Computed values

## hydroxylated monoclinic HfO2(-111) surface (2.3 terminal OH/nm², 2.3 bridging OH/nm²), adsorbed product of the step OH* + EtSH → SEt* + H2O, θ = 0.76 nm⁻²
r²SCAN on r²SCAN+rVV10 geometries results
remark: the product may have lower forms
adsorbate-induced vacuum level shift relative to the adsorbate-free surface: -0.15 eV

## α-cristobalite SiO2(101) surface with 4.9 single silanol groups per nm², adsorbed product of the step O-H* + AlCl3 → O-AlCl2* + HCl, θ = 0.61 nm⁻²
r²SCAN on r²SCAN+rVV10 geometries results
remark: the product may have lower forms
adsorbate-induced vacuum level shift relative to the adsorbate-free surface: 0.38 eV

## bare Si(100), with buckled dimers (p(2×2)), adsorbed product of the step SiMe3(NMe2) → SiMe3* + NMe2*, coverage 0.85 per nm²
r²SCAN on r²SCAN+rVV10 geometries results
remark: the product may have lower forms
adsorbate-induced vacuum level shift relative to the adsorbate-free surface: -0.74 eV

## bare α-Al2O3(0001), intact adsorbed W(CO)6, coverage 0.73 per nm²
r²SCAN on r²SCAN+rVV10 geometries results
adsorbate-induced vacuum level shift relative to the adsorbate-free surface: -1.40 eV

## AlN(10-10) with one NH2 on each surface Al atom and one H on each surface N atom, reacted HCl (split into Cl (with no bond to the surface) and H (on N)), θ = 1.08 nm⁻²
r²SCAN on r²SCAN+rVV10 geometries results
remark: other products may be lower
adsorbate-induced vacuum level shift relative to the adsorbate-free surface: 0.96 eV

## β-Si3N4 (0001) with surface densities of 6.0 nm⁻² for OH and 6.0 nm⁻² for NH, adsorbed product of the step O-H* + Hf(NMe2)4 → O-Hf(NMe2)3* + HNMe2, θ = 0.67 nm⁻²
r²SCAN on r²SCAN+rVV10 geometries results
remark: the surface is metastable, as it has a lower form; the product may have lower forms
adsorbate-induced vacuum level shift relative to the adsorbate-free surface: -0.65 eV

## bare amorphous InGaZnO4, intact adsorbed CO2, coverage 0.86 per nm²
r²SCAN on r²SCAN+rVV10 geometries results
remark: one small patch, and a learned potential made the glass; a bond of the surface opens
adsorbate-induced vacuum level shift relative to the adsorbate-free surface: 0.17 eV

## OH-terminated m-ZrO2(-111) (4.5 bridging OH nm⁻²), intact adsorbed SiMe3Cl, θ = 0.75 nm⁻²
r²SCAN on r²SCAN+rVV10 geometries results
remark: at best metastable, as a reacted form is lower
adsorbate-induced vacuum level shift relative to the adsorbate-free surface: -0.55 eV